Calculated properties

We ran r2SCAN+rVV10 with HSE06 band edges on CaO(100)/orthorhombic BaTiO3(010) and found that its valence offset (film less substrate) is 1.32 eV and its conduction offset (film less substrate) is 3.11 eV.
When a crystalline W3TaN4 gate on Al2O3, with 2 O/nm² at the interface is calculated with r2SCAN with HSE06 band edges (remark: a learned potential made the glass; doubtful), the hole barrier is 2.834 eV.
We ran HSE on Si in place of Ga at the interface of Pt(311) on GaN(10-10) (2.02×10¹⁴ per cm²) (remark: the reference site may not be converged; a lone dopant may differ; an idealized interface; the same calculation in r2SCAN failed its lab check on Si and Ge) and found that its segregation energy (from the interior of GaN) is -2.00 eV.
We ran r2SCAN+rVV10 on ErSb(100)/HfS2(0001) and found that its shortest distance across is 2.94 Å and its interface dipole is -1.07 eV.
When ScCu on GaAs(001) is calculated with r²SCAN, the interface energy is -0.72 J/m².
When a crystalline Zr3WC4 gate on HfO2, with 2 O/nm² at the interface is calculated with r²SCAN (remark: a learned potential made the glass; this method failed its lab check), the effective work function is 4.918 eV.
When PdCoO2(01-15)/LaOF(101) is calculated with r2SCAN+rVV10, the shortest distance across is 1.86 Å and the interface dipole is 0.75 eV.
We ran r2SCAN+rVV10 on Ca(111)/LiRhO2(0001) (remark: this method failed a lab check: work of separation) and found that its work of separation is 1.72 J/m².
We ran r2SCAN with HSE06 band edges on the 4H-SiC(0001)/VPt3 interface (remark: this method failed its lab check) and found that its electron barrier is 1.91 eV and its hole barrier is 1.22 eV.
We ran r2SCAN with HSE06 band edges on Ta3Be on amorphous HfO2 (remark: a learned potential made the glass; doubtful) and found that its hole barrier is 4.123 eV.
When P63/mmc LiNbO2(0001) on I-42m Zr3GeO8(101) is calculated with r2SCAN+rVV10 with HSE06 band edges, the valence offset (film less substrate) is 3.50 eV and the conduction offset (film less substrate) is 0.14 eV.
When a crystalline NbTc gate on ZrO2, with 7 O/nm² at the interface is calculated with r²SCAN (remark: a learned potential made the glass), the work function of the parted electrode is 5.253 eV and the unrelaxed work of separation is 3.370 J/m².